DFT results

DD-r²SCAN predicts that a nearest-neighbor Si$_{Hf}$–Si$_{Hf}$ pair in monoclinic hafnium oxide [P2$_1$/c, monoclinic] (net spin 0 μB at charge -2 and 1 μB at charge -3, in a metastable form at charge -2) (remark: one charge is never the lowest (negative U); the pair isn't bound at some charges) has a (-2/-3) level relative to the valence band maximum of 5.98 eV and a (-2/-3) level's depth below the conduction band minimum of 0.60 eV.
r²SCAN+rVV10 predicts that the reaction Si-H* + Mn(EtCp)2 → Si-Mn(EtCp)* + EtCpH (ligand exchange on a hydrogen-ended surface) on Si(100)-(2×1):H, one H per surface dimer atom (1.18 nm² cell) (remark: its electronic state is in doubt; the saddle covers only a later part of the step) has a transition-state interatomic distance of the H–C bond made in the reaction of 1.39 angstrom, a transition-state interatomic distance of the Mn–Si bond made in the reaction of 2.40 angstrom, a R(Si-H) in the transition-state geometry, bond broken of 2.77 angstrom, a length of the shortest of 5 scissile Mn–C bonds in the TS geometry of 2.05 angstrom, a TS bond length r(Mn–C), longest of 5 bonds broken in the reaction of 2.47 angstrom and a lower bound on the magnitude of the imaginary frequency at the transition state of 529 cm^-1.
DFT-r2SCAN predicts that fluorine interstitial (F_i) in amorphous In-Zn oxide with In:Zn = 1:2 (Fermi level at the conduction band minimum, against ½F2) (remark: a learned potential made the glass; not checked against measurements) has a formation energy standard deviation among defect sites, charge -1 of 0.22 eV.
transition-state theory on r²SCAN+rVV10 with PBEsol's prefactor gives a single Zr adatom at a close-packed step of Rh(100) (remark: this method missed its lab check on barriers; the program warned about an electronic state; the slab's magnetism may be an artefact) a hop-over (roll-over) step-descent rate per path at 25 °C of 4.8e-14 s⁻¹, a hop-over (roll-over) step-descent rate per path at 100 °C of 6.7e-09 s⁻¹, a hop-over (roll-over) step-descent rate per path at 250 °C of 0.0050 s⁻¹ and a hop-over (roll-over) step-descent rate per path at 400 °C of 8.9 s⁻¹.
DFT-HSE06 predicts that Ni$_{La}$ in A-type lanthanum oxide (charge 0, spin 3/2, about C3v symmetry, nucleus: La with 7 O at 2.36 to 2.77 Å, 3.93 Å from the atom with the most spin, mean of 6 alike) (remark: hardly checked against measurements for such a metal; the isotropic part lacks core polarization) has a smallest-magnitude principal value of the ¹³⁹La hyperfine tensor of 4.50 MHz, a principal ¹³⁹La hyperfine coupling of second-largest magnitude of 4.86 MHz and a lanthanum-139 principal hyperfine constant A$_{zz}$ (largest in magnitude) of 8.67 MHz.
TASK predicts that an O vacancy with added N near the interface of amorphous SiO2 on amorphous InGaZnO4 (6.3 Å into the amorphous InGaZnO4 from interface 2) (remark: one site in one model; a metastable level in HSE06; the glass itself may hold the carrier; includes a wider rearrangement of the stack; the same calculation in HSE06 missed its lab check) has a +2/+1 trap level above the valence band edge of amorphous InGaZnO$_4$ of 1.59 eV.
ωB97X-D3(BJ) predicts that the transition state of the gas-phase insertion CuI + SiF2 → Cu(SiF2I) (singlet path) has a magnitude of ν$_{imag}$ of 78 cm^-1 and a total Hirshfeld charge of the reactant 1 fragment of 0.18 e.
PBE0-D3(BJ)//ωB97X-D3(BJ) gives the gas-phase dissociation Ti(NHtBu)(OMe)3 → Ti(NHtBu)(OMe)2 + OCH3 (remark: not checked against measurements) a bond dissociation energy at 0 K of 3.90 eV.